Crystal, Space group, System, Theory, Remark, Result
amorphous In-Zn oxide (In:Zn = 1:2), -, "Zn atom (bonded to 4 O; 3.67 Å from the defect) at an O vacancy holding one H (charge +1; as H on metal; the missing O was bonded to 1 In and 3 Zn; nearest metals Zn at 1.7 Å, Zn at 2.0 Å, Zn at 2.3 Å, In at 2.8 Å and In at 3.1 Å)", r²SCAN, "not checked against measurements; a learned potential made the glass; includes a lasting rearrangement of the glass; without the cell's charged background, about 0.2 eV higher per unit of positive charge; with the core hole its sign may differ", initial-state Zn 1s binding-energy shift (relative to its element's mean in the defect-free film) 0.10 eV; initial-state Zn 1s binding-energy shift (relative to the same atom without the defect) 0.07 eV
N out-diffusion at the stepped Mo(321) surface, -, "the most weakly bound atom of an adsorbed layer of 10.8 N atoms/nm² (6 per cell), with the others left on the surface, from its most stable site up to 2.15 Å deep to that on the surface", rev-vdW-DF2, "not checked against measurements; metastable, as a structure with another adatom moved lies lower; a whole plane shifted sideways, so it may depend on the slab's size", overall barrier (without zero-point energy) 1.32 eV; zero-point correction to the barrier -0.03 eV; rate prefactor (300 °C) 8.9e+12 s⁻¹
gas-phase dissociative electron attachment e⁻ + InMe2(iPr-amd) → InMe(iPr-amd) + CH3⁻, -, "iPr-amd: N,N'-diisopropylacetamidinato", ωB97M-V//ωB97X-D3(BJ), not checked against measurements, thermochemical threshold energy at 0 K 2.79 eV
Ru, P63/mmc, "Ca migration by the vacancy mechanism, on Ru's site, paired with a vacancy of Ru", r²SCAN, not checked against measurements, migration barrier (in all three dimensions) 2.32 eV; solute-vacancy binding energy (positive if they attract) 0.86 eV
reaction Ni(CH2CHCH2)(Cp)* → Ni(CH2CCH2)(Cp)* + H* on Si-terminated NiSi2(111) precovered with 5.2 CH2CHCH2 per nm², -, 1.15 nm² cell, optB88-vdW//rev-vdW-DF2, "the same calculation in rev-vdW-DF2 missed its lab check on clean surfaces' barriers; the surface itself rearranges; the layer rearranges into a lower form than its reference; the layer has a lower arrangement that the search missed; counts from the reactant's rearranged layer; the top may be too high, as its layer is in a higher form than the reactant's; the search may have missed a lower arrangement of the layer", activation barrier from the adsorbed reactant 2.60 eV
"HI adsorbed on the I-precovered (3.3 nm⁻²), Al/Co-terminated CoAl(110) surface", -, 0.91 nm² cell, rev-vdW-DF2, -, net Bader charge on the adsorbate 0.04 e; work function change on adsorption -0.33 eV; highest harmonic wavenumber of the adsorbate 1795 cm-1
In replacing As near the interface of HfO2 on In-terminated InAs(001), -, "8.2 Å into the InAs from interface 1, the upper cation-terminated (001) face of InAs against HfO2, at a site bonded to 4 In, Fermi level at the VBM of InAs, against tetragonal In and grey As", HSE06, one site in one model; a hybrid's energy for a metal is a doubtful reference; not checked against measurements, formation energy (charge +1) 2.35 eV; formation energy (charge 0) 2.58 eV; formation energy (charge -1) 3.16 eV; formation energy (charge -2) 4.04 eV
amorphous Ga-Zn oxide (Ga:Zn = 1:1), -, "O atom (bonded to 3 Ga at 1.84 to 1.93 Å), defect-free, quenched sample 4", r²SCAN, such values missed their lab check; a learned potential made the glass, quadrupole coupling C_Q of ¹⁷O 6.05 MHz; field-gradient asymmetry η 0.20
F⁻ attack on a Si(GeH3)3-OH cluster representing SiGe with Si–O bond rupture in aqueous medium, -, "3 further explicit waters, etchant at 1 mol/L, associative path", ωB97M-V/SMD//B3LYP-D4, this method missed its lab check; the change with temperature is unreliable, "Gibbs energy barrier at 80 °C (largest rise from the reactants or any minimum reached first) 97.7 kJ/mol; log10 of the Eyring rate per bond in s⁻¹ (80 °C, 1 mol/L of etchant) -1.6"
H-saturated Si(001)-(2×1) surface, -, "reaction GaCH3(g) + H* → GaH(CH3)* (insertion in a surface bond) at a surface Ge atom next to Ge, 2.36 nm² cell", transition-state theory on RPBE//r2SCAN+rVV10, not checked against measurements, "log10 of the rate of crossing the barrier in s⁻¹ (from the gas at 1 Torr, per free site, 400 °C) -3.9; log10 of the rate of crossing the barrier in s⁻¹ (from the gas at 1 Torr, per free site, 600 °C) -2.4; log10 of the rate of crossing the barrier in s⁻¹ (from the gas at 1 Torr, per free site, 800 °C) -1.4; log10 of the rate of crossing the barrier in s⁻¹ (from the gas at 1 Torr, per free site, 1000 °C) -0.6"
the gas-phase reaction MoO2Br2 + Si(NH2)3 → MoOBr2 + Si(O)(NH2)3, -, "second reactant: a molecular model of a K centre, which is a threefold Si with an unpaired electron; surface modeled: silicon nitride", ωB97X-D3(BJ), -, Mo-O distance (reacting bond in the first reactant) 1.66 Å; Mo-O Mayer bond order (reacting bond in the first reactant) 2.00; Hirshfeld charge on the Mo in the first reactant 0.83 e
clean rutile TiO2(110), -, "surface Ti atom (bonded to 5 O, and to S of the adsorbate; 1.0 Å below the adsorbate-free surface's top heavy atom) beside the adsorbed product of the step H2S → SH* + H* (H2S dissociates at a bond to H), coverage 0.87 per nm²", r2SCAN+rVV10, the product may have lower forms, shortest bond length Ti-O 1.94 Å; longest bond length Ti-O 2.20 Å; bond length Ti-S (to the adsorbate) 2.36 Å
gallium phosphide, "F-43m, cubic", "lattice Ga atom given an initial recoil energy, bonded to 4 P, 144-atom cell at 0 K, kicked along [-1 -0.72 0.65], 11° from pointing at a bonded neighbour, on a line that passes 0.5 Å from the P atom 2.3 Å ahead", r2SCAN molecular dynamics, not checked against measurements, energy stored in the relaxed damage (after a recoil of 17.2 eV) 3.04 eV; energy stored in the relaxed damage (after a recoil of 18.8 eV) 7.55 eV; energy stored in the relaxed damage (after a recoil of 20.6 eV) 7.55 eV
amorphous gallium zinc oxide with an atomic Ga:Zn ratio of 5:1, -, "O atom (bonded to 2 Ga and 1 Zn; to 3 Ga without the defect; 3.48 Å from the defect) at an O vacancy (charge 0; the missing O was bonded to 3 Ga and 1 Zn; nearest metals Ga at 1.4 Å, Ga at 1.8 Å, Zn at 2.6 Å, Ga at 2.8 Å and Ga at 3.5 Å)", r²SCAN, such values missed their lab check; a learned potential made the glass; includes a lasting rearrangement of the glass, quadrupole coupling C_Q of ¹⁷O 5.02 MHz; field-gradient asymmetry η 0.32
amorphous Ga2O3, -, "Ga atom (bonded to 4 O; 3.41 Å from the defect) at interstitial H (charge -1; as a hydroxyl; nearest metals Ga at 2.4 Å, Ga at 2.5 Å, Ga at 2.8 Å, Ga at 3.0 Å and Ga at 3.0 Å)", r²SCAN, "not checked against measurements; a learned potential made the glass; metals trap two of the electrons; includes a lasting rearrangement of the glass; without the cell's charged background, about 0.2 eV higher per unit of positive charge; with the core hole its sign may differ", initial-state Ga 1s binding-energy shift (relative to its element's mean in the defect-free film) 0.43 eV; initial-state Ga 1s binding-energy shift (relative to the same atom without the defect) 0.04 eV
"aqueous conversion of [Cd(C3H2O4)(OH)(H2O)3]⁻ (distorted trigonal bipyramidal, singlet, ligand bound by 1 carboxyl O) to [Cd(C3H2O4)(OH)(H2O)]⁻ (tetrahedral, singlet, ligand bound by 2 carboxyl O)", -, "balanced by liquid water; ligand, in any protonation state: malonate", LC-ωPBE-D3(BJ)/SMD//B3LYP-D4 with no outer waters, not checked against measurements, standard Gibbs energy change at 25 °C -25.2 kJ/mol